First-principles data

r2SCAN+rVV10 run on Fm-3m Au(111) on P6322 Ni3N(0001) finished: work of separation W_sep = 3.35 J m⁻², shortest distance across the interface = 2.46 Å, contact potential difference = -0.101 eV
r2SCAN+rVV10 run on PdCoO2(01-12)/monoclinic HfO2(11-1) interface (remark: this method failed a lab check: work of separation) finished: work of separation W_sep = 1.75 J m⁻²
r2SCAN+rVV10 run on δ-NbN(100)/AlSb(100) interface finished: shortest distance across the interface = 1.91 Å, dipole-induced potential shift at the interface = -1.57 eV
r2SCAN+rVV10 with HSE06 band edges run on 1L-PtSSe/1L-PtTe2 (remark: this method failed a lab check: barrier for holes) finished: ΔEv (PtTe2 relative to PtSSe) = 1.40 eV